Computed values

* homogeneous gas reaction in which PtCl₂(CO)₂ oxidatively adds SiH₂Cl₂ to afford Pt(SiH₂Cl)Cl₃(CO)₂: r2SCAN-D4//ωB97X-D3(BJ) (remark: the same calculation in ωB97M-V missed its lab check on transition metals' reaction enthalpies) ΔH of reaction at 298 K 134.2 kJ mol⁻¹
* the gas-phase reaction Si(CH3)3(NHSi(CH3)3) + SiH(OSiH3)3 → Si(CH3)3(Si(OSiH3)3) + Si(CH3)3(NH2), second reactant: a molecular model of a hydride; surface modeled: silica: ωB97M-V//ωB97X-D3(BJ) (remark: not checked against measurements) ΔH of reaction at 298 K 89.0 kJ mol⁻¹, reaction Gibbs free energy (T = 100 °C, p = 1 bar) 82.4 kJ mol⁻¹, reaction Gibbs free energy (T = 200 °C, p = 1 bar) 80.7 kJ mol⁻¹, reaction Gibbs free energy (T = 300 °C, p = 1 bar) 78.9 kJ mol⁻¹, reaction Gibbs free energy (T = 400 °C, p = 1 bar) 77.2 kJ mol⁻¹
* gas-phase reaction Si(OMe)3(StBu) → Si(OMe)3(SH) + Me2C=CH2: ωB97M-V//PBE0-D3(BJ) (remark: not checked against measurements) enthalpy change of the reaction at 298 K 75.8 kJ mol⁻¹, ΔrG (298 K, 1 bar) 18 kJ mol⁻¹, ΔrG (500 K, 1 bar) -24 kJ mol⁻¹, ΔrG (700 K, 1 bar) -65 kJ mol⁻¹
* the gas-phase protolysis Ir(EtCp)(cod) + CH3OH → Ir(CH3O)(cod) + EtCpH, EtCpH: 1-ethylcyclopentadiene, cod: 1,5-cyclooctadiene: PBE0-D3(BJ)//ωB97X-D3(BJ) (remark: the same calculation in ωB97M-V missed its lab check on transition metals' reaction enthalpies) ΔH of reaction at 298 K 190.8 kJ mol⁻¹
* gas-phase reaction InH2(NMe2) → InH3 + MeN=CH2: r2SCAN-D4//PBE0-D3(BJ) (remark: not checked against measurements) enthalpy change of the reaction at 298 K 118.5 kJ mol⁻¹
* gas-phase ligand exchange Zn(CH3)2 + Zn(C2H5)2 → Zn(C2H5)(CH3) + Zn(C2H5)(CH3): PW6B95-D3(BJ)//ωB97X-D3(BJ) (remark: not checked against measurements) ΔH of reaction at 298 K 0.2 kJ mol⁻¹
* the gas-phase reaction CoH(PF3)4 → Co(PF3)4 + H: ωB97M(2)//PBE0-D3(BJ) (remark: not checked against measurements; far from the other functionals) molar reaction enthalpy at 298 K 356.4 kJ mol⁻¹
* gas-phase reaction SnH3(OEt) → SnH2 + EtOH: ωB97M-V//PBE0-D3(BJ) (remark: not checked against measurements) enthalpy change of the reaction at 298 K 92.4 kJ mol⁻¹, ΔrG (298 K, 1 bar) 48 kJ mol⁻¹, ΔrG (500 K, 1 bar) 16 kJ mol⁻¹, ΔrG (700 K, 1 bar) -15 kJ mol⁻¹
* gas-phase reaction HCl + Si(OH)3(Si(OH)3) → SiH(OH)3 + SiCl(OH)3, second reactant: a molecular model of an oxygen vacancy, which is an Si-Si bond; surface modeled: silica: r2SCAN-D4//ωB97X-D3(BJ) (remark: not checked against measurements) ΔH of reaction at 298 K -122.3 kJ mol⁻¹
* gas-phase reaction C6H6 → cyclo[CCCHCHCHCH] + H2: ωB97M-V//PBE0-D3(BJ) (remark: not checked against measurements) molar reaction enthalpy at 298 K 400.6 kJ mol⁻¹
* gas-phase reaction AlHCl2 → AlCl + HCl: PBE0-D3(BJ) (remark: the same calculation in ωB97M-V missed its lab check) molar reaction enthalpy at 298 K 213.1 kJ mol⁻¹, ΔS_reaction (T = 298 K, P = 1 bar) 126 J/(mol K)
* gas-phase reaction Si(NMe2)4 → SiH(NMe2)3 + MeN=CH2: CCSD(T)//PBE0-D3(BJ) (remark: not checked against measurements) enthalpy change of the reaction at 298 K 161.2 kJ mol⁻¹